DFT results

Y6P2TeS3 [C2/m] was studied in DFT-r2SCAN, where its ε2^inter(3 eV) equals 3.5 and its ε2^inter(5 eV) equals 7.0.
FeCl2F [Pnna] was studied in r2SCAN+U, where its net magnetic moment μ equals 0.0 μB per atom.
Sr2CaPd4Sb3 [P-4m2] was studied in DFT-r2SCAN, where its bare Drude plasma energy equals 3.33 eV, its minimum unscreened plasma energy over polarizations equals 2.92 eV, its ħω of the lowest plasmon equals 12.50 eV, its percentage of solar radiation absorbed by an opaque slab equals 52 %, its visible light transmittance of a 10 nm film equals 47 % and its width of the photon-energy range with hyperbolic dispersion equals 0.00 eV.
Within r2SCAN+rVV10, CH5BN2S [Pnma] is found to have a closest H–N contact distance of 1.02 Å, a closest C–N contact distance of 1.17 Å, a closest H–B contact distance of 1.21 Å and a closest C–S contact distance of 1.61 Å.
Sn2Ga3RhY3 [P-62m] was studied in DFT-r2SCAN (remark: metallic, and in good metals electrons carry most of the heat), where its Pugh's ratio B/G equals 1.55, its speed of sound (longitudinal) equals 4.49 km s⁻¹, its shear sound velocity equals 2.64 km s⁻¹, its average acoustic velocity equals 2.93 km s⁻¹, its Debye temperature θD equals 312 K and its amorphous limit of the lattice thermal conductivity equals 0.70 W/m-K.
Within DFT-r2SCAN, RhLuGe [Pnma] is found to have an ε2^inter(3 eV) of 13 and an ε2^inter(5 eV) of 7.9.
Aurivillius-phase W2Bi2O9 [Pbcn] was studied in DFT-HSE06, where its calculated lowest direct bandgap equals 3.64 eV, its calculated band gap including spin-orbit coupling equals 3.50 eV and its calculated minimum direct band gap with spin-orbit coupling equals 3.57 eV. When W2Bi2O9 (aurivillius-like) is measured, the band gap is 3.0 eV.
Within DFT-r2SCAN, Au2MgSrGe2 [P-3m1] is found to have a density of states at the Fermi energy of 0.35 per eV per atom.
Within DFT-r2SCAN, CaLaPdPt [F-43m] is found to have a real permittivity ε′ at 633 nm of 1.5 and an ε″(633 nm) of 15.
Within r2SCAN+rVV10, CsKCa2Sb2 [P4mm] is found to have an enthalpy of formation of -1.0 eV per atom.
Within r2SCAN with spin–orbit coupling, Cs2Na2P2Se6 [C2/m] is found to have a r2SCAN+SOC band gap of 1.76 eV.
Ta2V3Cu [P63/mmc] was studied in DFT-r2SCAN, where its optical absorption per unit volume of a small spherical particle in water between 400 and 700 nm equals 12 μm²/μm³ and its optical absorption per unit volume of a small spherical particle in water between 700 and 1350 nm equals 4.0 μm²/μm³.
SrBa2B18 [P4/mmm] was studied in DFT-r2SCAN, where its L* value equals 63, its a* equals 0.00, its CIELAB yellow-blue coordinate b* equals 1 and its chroma in the CIE L*a*b* colour space equals 1.
Ga3Mg5La [Cmcm] was studied in DFT-r2SCAN, where its unscreened plasma frequency equals 3.38 eV, its RMS Fermi velocity equals 5.22 ×10⁵ m/s, its ρλ equals 24.1 ×10⁻¹⁶ Ω m², its minimum plasma frequency equals 2.83 eV, its maximum plasma frequency equals 4.25 eV and its product of bulk resistivity and mean free path (ρ0λ) along the optimal axis equals 16.2 ×10⁻¹⁶ Ω m².
Within r2SCAN+rVV10 shifted to the HSE06 gap, C12H10Br3N2Sb [P-1] is found to have a 589 nm refractive index for polarization 38° off the c-axis of 1.93, a refractive index for 589 nm light polarised at an angle of 38° to the a-axis of 2.16 and a refractive index n at 23° from [010] (λ = 589 nm) of 2.44.
Within DFT-r2SCAN, V5As3 [Pnma] is found to have an average atomic basin volume of vanadium from Bader analysis of 11.4 Å3 and an average atomic basin volume of arsenic from Bader analysis of 21.1 Å3.
WTlK2Br8 [P-1] was studied in r2SCAN+U+rVV10, where its saturation magnetisation μ_0M_s equals 0.030 T.
Within DFT-r2SCAN, Fe2Co4GaSi [R-3m] is found to have a Fe 3d orbital occupancy per atom of 6.6, a normalized first moment of the occupied Fe 3d projected density of states about EF of -3.54 eV, a Co 3d orbital occupancy per atom of 7.9, a normalized first moment of the occupied Co 3d projected density of states about EF of -2.46 eV, a Ga 4s orbital occupancy per atom of 1.3 and a normalized first moment of the occupied Ga 4s projected density of states about EF of -8.05 eV.
Within DFT-r2SCAN, Fe2NbB4 [Immm] is found to have a real permittivity ε′ at 633 nm of 6.0 and an ε″(633 nm) of 23.
Within DFT-r2SCAN, YTa3O9 [P1] is found to have an effective electron mass in the b direction of 0.51 mₑ, a mn* at 12° to the bc-plane normal of 0.55 mₑ and a me* (⊥ ab) of 12 mₑ.
Within r2SCAN+U+rVV10, ZrFeBr7 [Pc] is found to have an enthalpy of formation of -1.1 eV per atom.
Within DFT-r2SCAN, Sn2Pd3Ca [C2/m] is found to have a cell volume per atom of 20 Å3/atom.
Sn2CuPtLa [P2_1/m] was studied in DFT-r2SCAN, where its density of states at the Fermi energy including spin-orbit interaction equals 0.42 per eV per atom.
WSr2BaN4 [Pmn2_1] was studied in DFT-r2SCAN, where its principal component of the electric field gradient at the barium site equals -6.16 ×10²¹ V/m², its Ba-site field-gradient asymmetry parameter equals 0.83, its magnitude of CQ(Ba) equals 35.1 MHz, its maximum barium nuclear quadrupole resonance (NQR) frequency equals 19.5 MHz, its principal component of the electric field gradient at the strontium site equals 3.90 ×10²¹ V/m² and its Sr-site field-gradient asymmetry parameter equals 0.18.
Within DFT-r2SCAN, Cr4NbZr [F-43m] is found to have an average atomic basin volume of zirconium from Bader analysis of 13.4 Å3, an average atomic basin volume of niobium from Bader analysis of 15.8 Å3 and an average atomic basin volume of chromium from Bader analysis of 14.2 Å3.
Within r2SCAN shifted to the HSE06 gap, Nb3LaO9 [C2/m] is found to have a refractive index at 589 nm nearly normal to the bc plane of 2.26, a RI at 589 nm (along b) of 2.31 and a 589 nm refractive index for polarization 7° off the c-axis of 2.32.
Sr5P3F [P6_3/mcm] was studied in r2SCAN+rVV10, where its pressure derivative of the band gap equals -28.1 meV/GPa, its calculated band gap volume deformation potential equals 1.34 eV, its calculated change in the smallest direct energy gap per unit volumetric strain equals 1.34 eV and its bulk modulus (K) equals 47.9 GPa.
Within DFT-r2SCAN, Zr2Pd3Cu [P4mm] is found to have a mean atoms-in-molecules (AIM) charge on Zr of 1.70 e, a mean atoms-in-molecules (AIM) charge on Pd of -0.98 e and a mean atoms-in-molecules (AIM) charge on Cu of -0.47 e.
Within DFT-HSE06, TcK2Br2Cl4 [C2/m] is found to have a calculated energy gap of 3.1 eV.
Within DFT-r2SCAN, magnesium sulphite [P2_1/c] is found to have a magnitude of CQ(S) of 36.5 MHz and a maximum sulfur nuclear quadrupole resonance (NQR) frequency of 18.3 MHz.
Within DFT-r2SCAN, orthorhombic disilver chromate is found to have a stiffness matrix element C44 of 5.1 GPa, a stiffness matrix element C55 of 14.6 GPa and a stiffness matrix element C66 of 6.5 GPa.
Within r2SCAN+rVV10 shifted to the HSE06 gap, C17H12F4O [P-1] is found to have a calculated optical absorption onset relative to Eg of 0.05 eV, a direct optical absorption onset E_onset at 10 μm⁻¹ of 3.52 eV, an absorption coefficient at 589 nm from direct transitions of 0.00 per μm and an ideal solar cell efficiency for a 0.5 μm thick absorber with direct absorption only of 1.2 %.